DFT results

| Compound | Symmetry | Case | observed | Method | Remark | Result |
|---|---|---|---|---|---|---|
| Co<sub>2</sub>FeNi<sub>2</sub> | I4mm, no. 107 | - | - | hybrid DFT (HSE06) | - | electronic density of states near the Fermi level (within about 0.4 eV) 0.422 states/eV per atom; near-E<sub>F</sub> spin polarization -47.47 %; largest local spin magnetic moment μ<sub>spin</sub> 3.198 μ_B |
| double perovskite Ba<sub>2</sub>LuO<sub>6</sub>Sb | - | neutral V<sub>Sb</sub> defect, 40 atoms per supercell, pure elements as reference | - | SCAN+rVV10 | doubtful: it includes the strain energy of another functional's geometry | energy of formation 13.85 eV |
| ordered In<sub>0.5</sub>Ga<sub>0.5</sub>S | P2<sub>1</sub>/m, no. 11 | (010) surface, 11.0 Å thick film | - | DFT (PBEsol) | - | surface energy γ 0.30 J/m2 |
| ordered PbSe<sub>0.75</sub>Te<sub>0.25</sub> | P2<sub>1</sub>/m, no. 11 | (001) surface, 10.1 Å thick film | - | DFT (r2SCAN) | - | calculated minimum direct band gap 1.255 eV |
| Cd<sub>2</sub>Gd | P6/mmm, no. 191 | Lu<sub>Gd</sub> defect, with 25% lutetium | - | hybrid DFT (HSE06) | - | electronic density of states near the Fermi level (within about 0.4 eV) 0.501 states/eV per atom; near-E<sub>F</sub> spin polarization 16.42 %; total spin magnetic moment of the cell 23.38 μ_B; largest local spin magnetic moment μ<sub>spin</sub> 7.469 μ_B |
| Mn<sub>2</sub>NbV | P4/mmm, no. 123 | (110) surface, 4.1 Å thick film | - | DFT (PBEsol) | doubtful | work function φ 4.47 eV |
| MnNi<sub>5</sub>Pt<sub>6</sub> | P2/m, no. 10 | (001) surface, 12.9 Å thick film | - | DFT (r2SCAN) | - | electronic density of states near the Fermi level (within about 0.2 eV) 0.839 states/eV per atom; near-E<sub>F</sub> spin polarization -51.70 %; largest local spin magnetic moment μ<sub>spin</sub> 3.870 μ_B |
| ScTeSe4 | C2/m | sheet, 2 layers | - | rVV10 | - | work function φ 5.96 eV |
| InN<sub>3</sub>Zr<sub>4</sub> | P6<sub>3</sub>/mmc, no. 194 | C<sub>N</sub> defect (site 2 of 2), 1 out of 18 | - | DFT (r2SCAN) | - | lattice parameter a 3.265 Å; lattice parameter c 25.60 Å; mean dopant-site bond length (CN = 6) 2.275 Å; per-atom volume change ΔV/V<sub>0</sub> 0.328 % |
| InMn<sub>4</sub>Zr | F-43m, no. 216 | W<sub>Zr</sub> defect, 1 out of 4 | - | HSE12 | - | electronic density of states near the Fermi level (within about 0.4 eV) 0.330 states/eV per atom; near-E<sub>F</sub> spin polarization 12.24 %; total spin magnetic moment of the cell 54.67 μ_B; largest local spin magnetic moment μ<sub>spin</sub> 3.911 μ_B |
| AuCaSi<sub>3</sub>Sr | Fmmm, no. 69 | As<sub>Si</sub> defect (site 1 of 2), 1 out of 12 | - | DFT (PBEsol) | - | electronic density of states near the Fermi level (within about 0.4 eV) 0.258 states/eV per atom |
| ZrNiCuAl | P-6m2 | - | - | DFT (PBEsol) | - | electronic density of states near the Fermi level (within about 0.4 eV) 0.575 states/eV per atom |
| Al<sub>3</sub>As<sub>2</sub>GaP<sub>2</sub> | Cmm2, no. 35 | - | - | DFT (r2SCAN) | - | calculated widest band gap in the vicinity of the Fermi level 1.608 eV; calculated HOMO-LUMO gap 1.608 eV |
| rhombohedral BaO<sub>3</sub>Ti | R3m, no. 160 | Mg<sub>Ti</sub> defect, 1 out of 7 | undoped BaO3Ti (tetragonal, P4mm): band gap 3.2 eV (approximate) | LAK | - | calculated widest band gap in the vicinity of the Fermi level 2.797 eV; calculated HOMO-LUMO gap 0.000 eV |
| WRu5 | - | (10-10) film, about 8 Å thick ({11-20} on the underlying hexagonal axes) | - | DFT (r2SCAN) | - | work function φ 4.39 eV |
| Ti2InS | R-3m | - | - | MS0 | - | electronic density of states near the Fermi level (within about 0.4 eV) 0.807 states/eV per atom |
| AuCoSn<sub>4</sub> | - | film, in (10-10) orientation,, film thickness ~8 Å, {211}-oriented with respect to the parent cubic axes | - | DFT (r2SCAN) | - | electronic density of states near the Fermi level (within about 0.2 eV) 0.553 states/eV per atom |
| Al<sub>3</sub>AsN<sub>2</sub> | Cmc2<sub>1</sub>, no. 36 | - | - | hybrid DFT (HSE06) | - | ΔE<sub>f</sub> -1.06 eV atom⁻¹ |
| Hf<sub>2</sub>O<sub>6</sub>Ti | P4<sub>2</sub>/mnm, no. 136 | (001) surface, 14.0 Å thick film | - | r²SCAN+D3(BJ) | - | ionisation energy 4.95 eV |
| AgGa<sub>2</sub>Sc<sub>2</sub> | P4/mbm, no. 127 | (100) surface, 10.1 Å thick film | - | DFT (PBEsol) | - | work function φ 3.69 eV |
| S<sub>4</sub>Se<sub>4</sub>TaW<sub>3</sub> | Cm, no. 8 | Cl<sub>Se</sub> defect (site 4 of 4), 1 out of 8 | - | HISS | - | electronic density of states near the Fermi level (within about 0.4 eV) 0.131 states/eV per atom |
| Ge<sub>2</sub>Ti<sub>3</sub> | P4/mbm, no. 127 | neutral V<sub>Ti</sub> defect (4-fold site), 30 atoms per supercell | - | optB86b-vdW | - | electronic density of states near the Fermi level (within about 0.4 eV) 0.821 states/eV per atom |
| In3GaAl3N7 | Cm | - | - | PET-OMAD-S (machine-learned potential) | - | arithmetic mean of the Voigt and Reuss shear moduli 77.36 GPa; Young's modulus (Voigt–Reuss–Hill average) 200.3 GPa; Γ-point frequency of the computational cell's topmost phonon branch 737.8 cm^-1; ΔE<sub>mix</sub> vs. Imm2 In<sub>4</sub>Al<sub>3</sub>N<sub>7</sub> and Imm2 Ga<sub>4</sub>Al<sub>3</sub>N<sub>7</sub> 15.94 meV per atom; Poisson's ratio ν<sub>H</sub> in the Hill approximation 0.294; Vickers hardness (empirical model) 11.68 GPa |
| CrS<sub>7</sub>Sb<sub>3</sub>Se | R3m, no. 160 | - | - | revTPSS | doubtful: it includes the strain energy of another functional's geometry | ΔE<sub>mix</sub> vs. R-3m CrSb<sub>3</sub>S<sub>8</sub> and R-3m CrSb<sub>3</sub>Se<sub>8</sub> -0.133 meV per atom |
| AuCaSnY | F-43m, no. 216 | - | - | DFT (PBEsol) | - | electronic density of states near the Fermi level (within about 0.4 eV) 0.428 states/eV per atom; arithmetic mean of the Voigt and Reuss shear moduli 30.16 GPa; Young's modulus (Voigt–Reuss–Hill average) 78.45 GPa; stiffness matrix element C11 97.07 GPa; stiffness matrix element C12 49.85 GPa; stiffness matrix element C44 35.52 GPa |
| La3YTe4O4 | C2 | - | - | SCAN+rVV10 | doubtful: it includes the strain energy of another functional's geometry | ΔE<sub>mix</sub> vs. Cmce LaTeO and Cmce YTeO 5.577 meV per atom |
| AlSiSrZn<sub>2</sub> | I4mm, no. 107 | neutral V<sub>Si</sub> defect, 25 atoms per supercell, pure elements as reference | - | DFT (PBEsol) | - | energy of formation 1.89 eV |
| GeS<sub>2</sub> | P4<sub>2</sub>/nmc, no. 137 | - | - | DFT (LDA) | doubtful | extinction coefficient κ (λ = 589 nm) 0.233; extinction coefficient κ (λ = 193 nm) 2.081 |
| Bi<sub>4</sub>HfNbSi<sub>4</sub>Zr<sub>2</sub> | I4mm, no. 107 | - | - | DFT (r2SCAN) | - | ΔE<sub>f</sub> -0.35 eV atom⁻¹ |
| BaV3O8 | P21/m | Pd substituting for V (site 3 of 3), 1 in 12 | - | DFT (PBEsol) | doubtful: the cell isn't fully relaxed | total spin magnetic moment of the cell 3 μ_B; largest local spin magnetic moment μ<sub>spin</sub> 0.462 μ_B |
| ordered NbAs<sub>0.5</sub>P<sub>0.5</sub> | C2, no. 5 | neutral V<sub>As</sub> defect (site 2 of 2), 36 atoms per supercell, pure elements as reference | - | AM05 | doubtful: it includes the strain energy of another functional's geometry | energy of formation 4.04 eV |
| BaMg<sub>2</sub>O<sub>8</sub>P<sub>2</sub> | P-3, no. 147 | (10-11) surface, 4.0 Å thick film | - | DFT (r2SCAN) | - | surface energy γ 0.54 J/m2 |